{"formula": "gas-phase dissociative electron attachment e⁻ + HfCl3(OiPr) → HfCl3⁻ + OiPr", "xc": "B2GP-PLYP-D3(BJ)//ωB97X-D3(BJ)", "remark": "not checked against measurements", "minimum energy thermochemically required for the reaction at 0 K [eV]": 4.28}
{"formula": "electron-attachment-induced fragmentation of vapor-phase IrClBr2 into IrClBr⁻ and neutral Br", "xc": "r2SCAN-D4//ωB97X-D3(BJ)", "remark": "not checked against measurements", "minimum energy thermochemically required for the reaction at 0 K [eV]": -0.62}
{"formula": "dissociative ionization of gaseous InF(OH) by electron impact to give InF + OH⁺ + 2 e⁻", "xc": "r2SCAN-D4//ωB97X-D3(BJ)", "remark": "not checked against measurements", "minimum energy thermochemically required for the reaction at 0 K [eV]": 14.63}
{"formula": "gas-phase dissociative electron attachment e⁻ + WOF4(NHMe2) → WOF4⁻ + HNMe2", "xc": "ωB97M-V//ωB97X-D3(BJ)", "remark": "not checked against measurements", "minimum energy thermochemically required for the reaction at 0 K [eV]": -1.25}
{"formula": "the gas-phase dissociative electron attachment e⁻ + GaCl2(PH3) → GaCl2⁻ + PH3", "xc": "r2SCAN-D4//ωB97X-D3(BJ)", "remark": "not checked against measurements", "minimum energy thermochemically required for the reaction at 0 K [eV]": -2.43}
{"formula": "dissociative electron attachment to gas-phase BCl(NH2)2 forming NH2⁻ and BCl(NH2)", "xc": "CCSD(T)//ωB97X-D3(BJ)", "remark": "not checked against measurements", "minimum energy thermochemically required for the reaction at 0 K [eV]": 4.75}
{"formula": "the gas-phase dissociative electron attachment e⁻ + AlH3(SMe2) → AlH2(SMe2)⁻ + H", "xc": "CCSD(T)//ωB97X-D3(BJ)", "remark": "not checked against measurements", "minimum energy thermochemically required for the reaction at 0 K [eV]": 3.03}
{"formula": "electron-impact cracking of HfF3(NH2) gas to HfF3⁺ + NH2 + 2e⁻", "xc": "B2GP-PLYP-D3(BJ)//ωB97X-D3(BJ)", "remark": "not checked against measurements", "minimum energy thermochemically required for the reaction at 0 K [eV]": 12.68}
{"formula": "gas-phase dissociative ionization e⁻ + LaCp → La + Cp⁺ + 2 e⁻", "xc": "CCSD(T)//ωB97X-D3(BJ)", "remark": "not checked against measurements; a ground state's spin is unsure; spin-contaminated; an atom's spin-orbit lowering may be too small", "minimum energy thermochemically required for the reaction at 0 K [eV]": 12.49}
{"formula": "gas-phase dissociative ionization e⁻ + HtBu-amd → tBu-amd + H⁺ + 2 e⁻", "case": "parent molecule: N,N'-di-tert-butylacetamidine", "xc": "r2SCAN-D4//ωB97X-D3(BJ)", "minimum energy thermochemically required for the reaction at 0 K [eV]": 17.57}
{"formula": "gas-phase dissociative electron attachment e⁻ + ZnH(NHtBu) → ZnH⁻ + NHtBu", "xc": "r2SCAN-D4//ωB97X-D3(BJ)", "remark": "not checked against measurements", "minimum energy thermochemically required for the reaction at 0 K [eV]": 2.43}
{"formula": "the gas-phase dissociative electron attachment e⁻ + CF3NO → CF3⁻ + NO", "case": "parent molecule: trifluoronitrosomethane", "xc": "B2GP-PLYP-D3(BJ)//ωB97X-D3(BJ)", "remark": "not checked against measurements", "minimum energy thermochemically required for the reaction at 0 K [eV]": -0.15}
{"formula": "gas-phase ion-pair formation e⁻ + Hf(NEt2)3 → Hf(NEt2)2⁺ (rearranged) + NEt2⁻ + e⁻", "xc": "B2GP-PLYP-D3(BJ)//ωB97X-D3(BJ)", "remark": "not checked against measurements", "minimum energy thermochemically required for the reaction at 0 K [eV]": 8.43}
{"formula": "gas-phase dissociative ionization e⁻ + SiCpF2 → SiF2 + Cp⁺ + 2 e⁻", "xc": "r2SCAN-D4//ωB97X-D3(BJ)", "remark": "not checked against measurements", "minimum energy thermochemically required for the reaction at 0 K [eV]": 9.40}
{"formula": "the gas-phase ion-pair formation e⁻ + TaClBr → TaBr⁺ + Cl⁻ + e⁻", "xc": "B2GP-PLYP-D3(BJ)//ωB97X-D3(BJ)", "remark": "not checked against measurements; a ground state's spin is unsure", "minimum energy thermochemically required for the reaction at 0 K [eV]": 8.98}
{"formula": "the gas-phase dissociative electron attachment e⁻ + V(OMe) → V + OCH3⁻", "xc": "CCSD(T)//ωB97X-D3(BJ)", "remark": "not checked against measurements; a ground state's spin is unsure", "minimum energy thermochemically required for the reaction at 0 K [eV]": 2.34}
{"formula": "gas-phase dissociative electron attachment e⁻ + Hf(NH2)2(NMe2) → Hf(NH2)2⁻ + NMe2", "xc": "PBE0-D3(BJ)//ωB97X-D3(BJ)", "remark": "not checked against measurements", "minimum energy thermochemically required for the reaction at 0 K [eV]": 3.64}
{"formula": "the gas-phase dissociative electron attachment e⁻ + FeBr(CO)4 → Fe(CO)4⁻ + Br", "xc": "B2GP-PLYP-D3(BJ)//ωB97X-D3(BJ)", "remark": "not checked against measurements; spin-contaminated", "minimum energy thermochemically required for the reaction at 0 K [eV]": 0.67}
{"formula": "dissociative electron attachment to gas-phase Mo(CO)2(NO) forming NO⁻ and Mo(CO)2", "xc": "PBE0-D3(BJ)//ωB97X-D3(BJ)", "remark": "not checked against measurements; a ground state's spin is unsure", "minimum energy thermochemically required for the reaction at 0 K [eV]": 2.63}
{"formula": "gas-phase dissociative electron attachment e⁻ + Hthd → (CH3)2CC(OH)CHC(O)C(CH3)3 + CH3⁻", "case": "parent molecule: 2,2,6,6-tetramethyl-3,5-heptanedione (enol)", "xc": "ωB97M-V//ωB97X-D3(BJ)", "remark": "not checked against measurements", "minimum energy thermochemically required for the reaction at 0 K [eV]": 3.11}
{"formula": "gas-phase dissociative ionization e⁻ + WCl5(OMe2) → WCl5 + Me2O⁺ + 2 e⁻", "xc": "r2SCAN-D4//ωB97X-D3(BJ)", "remark": "not checked against measurements", "minimum energy thermochemically required for the reaction at 0 K [eV]": 10.25}
{"formula": "the gas-phase dissociative ionization e⁻ + GeMe3Cl → GeMe3⁺ + Cl + 2 e⁻", "xc": "B2GP-PLYP-D3(BJ)//ωB97X-D3(BJ)", "remark": "not checked against measurements", "minimum energy thermochemically required for the reaction at 0 K [eV]": 10.73}
{"formula": "the gas-phase dissociative electron attachment e⁻ + Mo(Me-amd) → Mo + Me-amd⁻", "case": "Me-amd: N,N'-dimethylacetamidinato", "xc": "ωB97M-V//ωB97X-D3(BJ)", "remark": "not checked against measurements", "minimum energy thermochemically required for the reaction at 0 K [eV]": 1.01}
{"formula": "gas-phase dissociative electron attachment e⁻ + TaEtCl → TaCl + C2H5⁻", "xc": "PBE0-D3(BJ)//ωB97X-D3(BJ)", "remark": "not checked against measurements; a ground state's spin is unsure", "minimum energy thermochemically required for the reaction at 0 K [eV]": 3.64}
{"formula": "the gas-phase dissociative electron attachment e⁻ + InOCl → InO + Cl⁻", "xc": "PBE0-D3(BJ)//ωB97X-D3(BJ)", "remark": "not checked against measurements", "minimum energy thermochemically required for the reaction at 0 K [eV]": -0.38}
{"formula": "gas-phase dissociative ionization e⁻ + CuCp(C2H4) → Cu(C2H4)⁺ + Cp + 2 e⁻", "xc": "ωB97M-V//ωB97X-D3(BJ)", "remark": "not checked against measurements", "minimum energy thermochemically required for the reaction at 0 K [eV]": 9.59}
{"formula": "gas-phase dissociative ionization e⁻ + MeOCH2CH2OMe → CH3OCHCH2OCH3⁺ + H + 2 e⁻", "case": "parent molecule: 1,2-dimethoxyethane", "xc": "r2SCAN-D4//ωB97X-D3(BJ)", "minimum energy thermochemically required for the reaction at 0 K [eV]": 10.19}
{"formula": "gas-phase dissociative ionization e⁻ + SiMe2(vinyl) → SiMe(vinyl)⁺ + CH3 + 2 e⁻", "xc": "B2GP-PLYP-D3(BJ)//ωB97X-D3(BJ)", "remark": "not checked against measurements", "minimum energy thermochemically required for the reaction at 0 K [eV]": 10.19}
{"formula": "gas-phase dissociative electron attachment e⁻ + SeH(SiMe3) → SeH⁻ + SiMe3", "xc": "ωB97M-V//ωB97X-D3(BJ)", "remark": "not checked against measurements", "minimum energy thermochemically required for the reaction at 0 K [eV]": 1.48}
{"formula": "gas-phase dissociative electron attachment e⁻ + AsCl2(OEt) → AsCl(OEt)⁻ + Cl", "xc": "ωB97M-V//ωB97X-D3(BJ)", "remark": "not checked against measurements", "minimum energy thermochemically required for the reaction at 0 K [eV]": 2.04}
{"formula": "gas-phase dissociative electron attachment e⁻ + MeC≡CMe → CH3CC + CH3⁻", "case": "parent molecule: 2-butyne", "xc": "B2GP-PLYP-D3(BJ)//ωB97X-D3(BJ)", "remark": "not checked against measurements", "minimum energy thermochemically required for the reaction at 0 K [eV]": 5.48}
{"formula": "gas-phase dissociative ionization e⁻ + SnMeBr3 → SnMeBr2⁺ + Br + 2 e⁻", "xc": "r2SCAN-D4//ωB97X-D3(BJ)", "remark": "not checked against measurements", "minimum energy thermochemically required for the reaction at 0 K [eV]": 10.80}